First-principles data

- H2 on the (0001) surface of ruthenium precovered with 2.0 CH2CHCHCH2 species per nm², 1.02 nm² cell: rev-vdW-DF2 (remark: an adsorbed state may be short-lived) shortest bond from adsorbate H to surface Ru 1.72 Å, H-H bond length within the adsorbate 0.96 Å